DFT results

Zr<sub>2</sub>Al [I4/mcm], +1.6% biaxial strain in the (001) plane, other dimensions held
functional: PBEsol
mean nearest-neighbour (NN) spacing: 2.846 angstrom
minimum first-shell distance around Zr: 2.939 angstrom
longest Zr bond length in the first coordination shell: 3.707 angstrom